Si-terminated Mo3Si(110) with one Si atom in the surface plane replaced by Mo by rev-vdW-DF2 → height of Mo above the clean surface's top atoms 0.17 Å, displacement of Mo from the lattice site 0.23 Å, distance from Mo to the nearest Mo 2.56 Å, Bader charge of Mo -0.11 e, largest displacement of a host atom 0.10 Å
substitutional Mo at the Ta site 1.2 Å below the Si-terminated TaSi2(10-12) surface by rev-vdW-DF2 → height of Mo above the clean surface's top atoms -1.32 Å, displacement of Mo from the lattice site 0.11 Å, distance from Mo to the nearest Si 2.51 Å, Bader charge of Mo 0.20 e, largest displacement of a host atom 0.07 Å
Al/Sc-terminated Al3Sc(111) with one Sc atom 4.9 Å below the surface replaced by Mo by rev-vdW-DF2 → height of Mo above the clean surface's top atoms -4.95 Å, displacement of Mo from the lattice site 0.03 Å, distance from Mo to the nearest Al 2.84 Å, Bader charge of Mo -1.07 e, largest displacement of a host atom 0.09 Å
substitutional Mo at the Si site 0.4 Å below the Sc-terminated ScSi(010) surface, axes c < a < b by rev-vdW-DF2 (remark: run without spin, though it may be magnetic) → height of Mo above the clean surface's top atoms -0.23 Å, displacement of Mo from the lattice site 0.17 Å, distance from Mo to the nearest Si 2.54 Å, distance from Mo to the nearest Sc 2.65 Å, Bader charge of Mo -1.27 e, largest displacement of a host atom 0.09 Å
Mo_Ir in Ir(111) (site depth 2.2 Å) by rev-vdW-DF2 → height of Mo above the clean surface's top atoms -2.12 Å, displacement of Mo from the lattice site 0.06 Å, distance from Mo to the nearest Ir 2.64 Å, Bader charge of Mo 1.16 e, largest displacement of a host atom 0.04 Å
substitutional Mo at the Co site 0.7 Å below the Si-terminated CoSi2(111) surface by rev-vdW-DF2 → height of Mo above the clean surface's top atoms -0.38 Å, displacement of Mo from the lattice site 0.31 Å, distance from Mo to the nearest Si 2.53 Å, Bader charge of Mo 0.15 e, largest displacement of a host atom 0.50 Å
Mo in place of one Al atom 4.0 Å below the Al-terminated Al3Ti(110) surface by rev-vdW-DF2 → height of Mo above the clean surface's top atoms -3.95 Å, displacement of Mo from the lattice site 0.02 Å, distance from Mo to the nearest Ti 2.71 Å, distance from Mo to the nearest Al 2.83 Å, Bader charge of Mo -0.98 e, largest displacement of a host atom 0.07 Å
Mo_Ru in the first atomic plane of stepped Ru(10-15) by rev-vdW-DF2 → height of Mo above the clean surface's top atoms -0.01 Å, displacement of Mo from the lattice site 0.05 Å, distance from Mo to the nearest Ru 2.50 Å, Bader charge of Mo 0.57 e, largest displacement of a host atom 0.02 Å